Task: estimate the BLYP result for ScFe2Pt9 (P4/mmm) (remark: not the ground state; doubtful: it includes the strain energy of another functional's geometry).
Answer: formation energy from the elements -0.5 eV/atom